Calculated properties

We ran a mean-field microkinetic model on RPBE//rev-vdW-DF2 (worse than guessing on published processes) on thermal atomic layer deposition of Rh on Rh(111) using CpRh(CO)2 and NH3 (doses: 10 Pa for 2 s then 100 Pa for 10 s, with 5 s purges) (remark: this model missed its lab check; the model has no sink for the precursor's carbon, so any that stays limits growth; no growth of Rh, with solid C favoured; that may be false, as this functional puts deposition too far uphill; not yet steady) and found that its net growth per cycle (GPC) of Rh at 300 °C is 0.00 atoms/nm².